Calculations on gaseous GeMe2(vinyl) (name: dimethyl(vinyl)germanium) with ωB97M-V//ωB97X-D3(BJ) yield a Ge 4p character of the orbital vacated on vertical ionization of 60 %, a C 2p character of the orbital vacated on vertical ionization of 19 %, a Ge 4s character of the orbital vacated on vertical ionization of 10 %, a H 1s character of the orbital vacated on vertical ionization of 6 % and an rms radius of the orbital vacated by ionization without geometry relaxation of 1.9 angstrom.